Crystal & System & Theory & Remark & Result \\
\hline
alpha-cristobalite SiO2 (101) surface carrying 4.9 × 10¹⁴ single silanols/cm² & band of the torsion of OH bonded to Si (one mode per cell) at the reacting site before the step O-HfI3* + NH3 → O-HfI2(NH2)* + HI (earlier: HfI4 binds at O-H and loses I as HI), cell area 1.6 nm² & PBEsol & not checked against measurements; rough, from few k-points & infrared intensity (per cell, summed over both in-plane directions) 81 km/mol \\
clean Mo(110) & band of the bend of OH bonded to three Mo (the lower in wavenumber of 2 such; one mode per cell) at the reacting site before the step OH* → O* + H* (earlier: OH is adsorbed alone), cell area 1.1 nm² & r²SCAN+rVV10 & not checked against measurements & infrared intensity (per cell, field normal to the surface) 0.7 km/mol \\
amorphous InGaZnO4 with 6.9 OH/nm² & band of the symmetric Si-Cl stretch of Cl bonded to Si (mixed with the skeletal bend at Si bonded to two Cl, O and Si; the 3rd highest in wavenumber of 3 such; one mode per cell) at the reacting site before the step O-Si(SiCl3)Cl2* + H2O → O-Si(SiCl3)Cl(OH)* + HCl (earlier: Si2Cl6 binds at O-H and loses Cl as HCl; SiCl3 = trichlorosilyl), cell area 1.2 nm² & r²SCAN+rVV10 & not checked against measurements; one small patch, and a learned potential made the glass & infrared intensity (per cell, field normal to the surface) 14 km/mol \\
clean Si(001)-(2×1) surface & band of the scissor of SiH2 bonded to C and Si (mixed with the antisymmetric deformation of SiH3 bonded to Si; one mode per cell) at the reacting site after the step Si2H6(g) → Si2H5* + H* (at the two atoms of one dimer (bare Si and bare C)), cell area 2.4 nm² & r²SCAN+rVV10 & not checked against measurements; the product may have lower forms & infrared intensity (per cell, field normal to the surface) 0.8 km/mol \\
bare Ru(0001) & band of the symmetric Ru-C stretch of CH bonded to two C and Ru (one mode per cell) at the reacting site after the step RuCp2 → C10H9Ru* + H* (RuCp2 dissociates at a C-H bond of a ring), 1.0 nm² cell & r²SCAN+rVV10 & not checked against measurements; the product may have lower forms & infrared intensity (per cell, field normal to the surface) 2.0 km/mol \\
hydroxylated α-Al2O3(0001), with 15.3 bridging OH per nm² & band of the Al-O stretch of OH bonded to two Al (mixed with the bend of OH bonded to two Al; 2 modes per cell) at the reacting site before the step O-H* + O-Hf(OH)3* → (O)2Hf(OH)2* + H2O (earlier: HfCl4 binds at O-H and loses Cl as HCl, then H2O replaces the grafted group's Cl with OH, releasing HCl (three times)), 1.4 nm² cell & PBEsol & not checked against measurements; less sure, as it couples to atoms that were held & infrared intensity (per cell, field normal to the surface) 1.2 km/mol \\
clean Ir(111) & band of the antisymmetric C-H stretch of CH3 bonded to N (2 modes per cell) at the reacting site before the step SiMe3* → SiMe2* + Me* (earlier: SiMe3(NMe2) dissociates at its bond to NMe2), cell area 1.0 nm² & r²SCAN+rVV10 & not checked against measurements & infrared intensity (per cell, field normal to the surface) 1.3 km/mol \\
clean β-Si3N4(0001) surface & band of the rock of CH3 bonded to C (mixed with the rock of CH3 bonded to N; rock of CH2 bonded to C and N; the highest in wavenumber of 3 such; 2 modes per cell) at the reacting site after the step Hf(NEtMe)4 → Hf(NEtMe)3* + NEtMe*, cell area 1.5 nm² & PBEsol & not checked against measurements; the product may have lower forms; rough, from few k-points & infrared intensity (per cell, summed over both in-plane directions) 130 km/mol \\
hydroxylated monoclinic HfO2(-111), with 2.3 terminal OH and 2.3 bridging OH per nm² & band of the bend of OH bonded to two Hf (the 5th highest in wavenumber of 6 such; one mode per cell) at the reacting site after the step O-H* + TaCl5 → O-TaCl4* + HCl, 1.3 nm² cell & PBEsol & not checked against measurements; the product may have lower forms; less sure, as it couples to atoms that were held & infrared intensity (per cell, field normal to the surface) 13 km/mol \\
H-covered Ge(001)-2×1, with its top layer of Si & band of the antisymmetric stretch of H bonded to two Si (one mode per cell) at the reacting site after the step H* + H* → H2(g) (with both atoms from the first of two neighbouring top atoms that aren't dimerised (SiH-H and SiH-H); each site atom also has an outer H), 2.6 nm² cell & rev-vdW-DF2 & not checked against measurements; the product may have lower forms & infrared intensity (per cell, field normal to the surface) 1.0 km/mol \\
bare Al(111) & band of the rock of CH3 bonded to Si (mixed with the antisymmetric Si-C stretch of CH3 bonded to Si; the 2nd highest in wavenumber of 3 such; 2 modes per cell) at the reacting site after the step SiMe3(NMe2) → SiMe3* + NMe2*, 1.1 nm² cell & r²SCAN+rVV10 & not checked against measurements; the product may have lower forms & infrared intensity (per cell, field normal to the surface) 0.2 km/mol \\
InAs(110) (bare) & band of the symmetric N-C stretch of CH3 bonded to N (one mode per cell) at the reacting site after the step SiMe3(NMe2) → SiMe3* + NMe2*, cell area 1.6 nm² & rev-vdW-DF2 & not checked against measurements; the product may have lower forms & infrared intensity (per cell, field normal to the surface) 13 km/mol \\